Calculated properties

Calculations on a neutral vacant aluminum site (Va_{Al}) in rhombohedral AlAsGaP [R3m, #160] (at the Al-rich extreme) with r²SCAN yield a formation enthalpy of 4.62 eV.

Calculations on a vacant titanium site (Va_{Ti}) in triclinic Hf₃O₈Ti [P-1, #2] (in the growth environment that most promotes this defect) with r²SCAN with HSE06 band edges (remark: further charges may be stable) yield a formation energy with the Fermi level at midgap of 4.12 eV.

With r²SCAN with HSE06 band edges, we obtain for an oxygen interstitial (Oᵢ) in monoclinic dibismuth trimolybdenum dodecaoxide (Bi₂Mo₃O₁₂) [P2₁/c, #14] (in the growth environment that most promotes this defect) (remark: further charges may be stable) a charge-state +2 formation energy (E_F at the VB maximum) of 0.26 eV, a charge-state +1 formation energy (E_F at the VB maximum) of 1.30 eV, a charge-state 0 formation energy (E_F at the VB maximum) of 2.38 eV, a charge-state -1 formation energy (E_F at the VB maximum) of 4.43 eV and a charge-state -2 formation energy (E_F at the VB maximum) of 6.18 eV.

With HSE06, we obtain for an aluminum dopant on a silicon site (Al_{Si}) in monoclinic O₆Si₂Zr [C2/c, #15] an acceptor ionization energy (0/1-) of 0.97 eV and a (0/1-) level's depth below the conduction band minimum of 5.82 eV.

With r²SCAN+U, we obtain for the (110) surface of Cs2CoF6 [Fm-3m] (ending in 2 F over Cs2CoF2) a position of filled surface states above the valence band edge of 0.32 eV and a mean tensile surface stress (τ_11 + τ_22)/2 of 0.1 N/m.

Calculations on an antimony dopant on a tellurium site (Sb_{Te}) in rhombohedral diyttrium tritelluride (Y₂Te₃) [R-3m, #166] (Wyckoff 3a (0, 0, 0), at the chemical potential limit that most favors the defect) with r²SCAN+rVV10 with HSE06 band edges yield a formation energy with the Fermi level at midgap of 0.75 eV.

With r²SCAN+rVV10 with HSE06 band edges, we obtain for an oxygen dopant on a nitrogen site (O_{N}) in orthorhombic C₆H₄Ag₂N₈ [Pna2₁, #33] (Wyckoff 4a, (x, y, z) = (0.15, 0.28, 0.47), μ_i fixed by the compound's decomposition products) a formation energy with the Fermi level at midgap of 0.93 eV.

With r²SCAN, we obtain for a (20-1) slab of monoclinic B₂CaO₆Sr₂ [C2/m, #12] (terminated by O over B) a surface energy per unit area of 0.76 J m⁻².

With HSE06, we obtain for Te on As's site in Sr3Si2As4 [C2/c] (site 8f at 0.24 0.43 0.25) a (1+/0) level relative to the valence band maximum of 1.47 eV and a donor ionization energy (1+/0) of 0.03 eV.

With HSE06, we obtain for a mercury-on-selenium antisite (Hg_{Se}) in cinnabar-type mercury(II) selenide [P3₂21, #154] (remark: further charges may be stable) a (2+/0) level relative to the valence band maximum of 1.05 eV and a (2+/0) level's depth below the conduction band minimum of 0.38 eV.

With HSE06, we obtain for a (20-1) slab of monoclinic Ba₂F₈Sn [C2/m, #12] (terminated by F over F and Ba, from the bulk band edges) an EA of 3.50 eV.

With DD-RSH-CAM, we obtain for As on C's site in B4C [Cm] (site 2a at 0.2 0 0.99) a (1+/1-) level relative to the valence band maximum of 3.30 eV and a (1+/1-) level's depth below the conduction band minimum of 0.72 eV.

With r²SCAN+rVV10 with HSE06 band edges, we obtain for an oxygen dopant on an antimony site (O_{Sb}) in monoclinic AsSbSnZn [Cc, #9] a ZPL position for electron capture by a center of charge +1 of 0.27 eV, a relaxation energy E_rel (electron capture, initial charge +1) of 0.24 eV, a mean phonon energy E_ph for capture of an electron by the +1 charge state of 13 meV, a lower limit of the Huang-Rhys parameter for electron capture at q = +1 of 19.1 and a classical barrier for nonradiative electron capture in the +1 charge state of 0.00 eV.

Calculations on a (001) slab of tetragonal GaRhSr [P4/nmm, #129] (terminated by Sr over Ga) with r²SCAN yield a mean tensile surface stress (τ_11 + τ_22)/2 of 0.5 N/m.

Calculations on hydrogen in an interstitial position (Hᵢ) in monoclinic Hg₂Te₃Zn [Cc, #9] (in the growth environment that most promotes this defect) with r²SCAN+rVV10 with HSE06 band edges yield a charge-state +1 formation energy (E_F at the VB maximum) of 1.10 eV, a charge-state 0 formation energy (E_F at the VB maximum) of 1.76 eV and a charge-state -1 formation energy (E_F at the VB maximum) of 2.92 eV.

Calculations on the (10-11) surface of Ca3SeS2 [P-3m1] (ending in half a plane of Se over Ca) with r²SCAN yield a displacement of surface selenium atoms away from the middle of the slab of 0.21 Å.

Calculations on a scandium interstitial (Scᵢ) in magnesium scandium sulfide thiospinel with HSE06 (remark: further charges may be stable) yield a (3+/2+) level relative to the valence band maximum of 1.87 eV, a (3+/2+) level's depth below the conduction band minimum of 0.76 eV, a (2+/1+) level relative to the valence band maximum of 2.41 eV and a (2+/1+) level's depth below the conduction band minimum of 0.23 eV.

Calculations on Ag vacancy in AgMg2InTe4 [I-42m] with HSE06 (remark: further charges may be stable) yield an acceptor ionization energy (0/1-) of 0.15 eV and a (0/1-) level's depth below the conduction band minimum of 1.91 eV.

Calculations on a (0001) slab of ilmenite-type MnNiO₃ (terminated by Ni over 3 O) with r²SCAN+U yield a displacement of surface nickel atoms away from the middle of the slab of -0.41 Å.

With r²SCAN+rVV10, we obtain for a (001) slab of monoclinic PbSe₃ [P2₁/m, #11] (terminated by Se over Se and Se, from the bulk band edges) a valence band maximum below the vacuum level of 4.80 eV.

Calculations on the (111) surface of CrO [Cccm] (ending in O over 2 Cr) with r²SCAN+U yield a Cr magnetic moment (topmost sites, within atomic spheres) of 2.77 Bohr magnetons.

Calculations on a (103) slab of tetragonal Cr₂Ge₂Th [I4/mmm, #139] (terminated by Cr over Ge) with r²SCAN yield a displacement of surface chromium atoms away from the middle of the slab of -0.26 Å.

With HSE06, we obtain for the (110) surface of Bi2Ti4O11 [C2/m] (ending in Bi over O, from the bulk band edges) a valence band maximum below the vacuum level of 6.85 eV.

With r²SCAN with HSE06 band edges, we obtain for interstitial F in Na3ScF6 [P21/c] a photoluminescence linewidth at 300 K for recombination of a conduction-band electron with the defect in charge state 0 of 1.02 eV.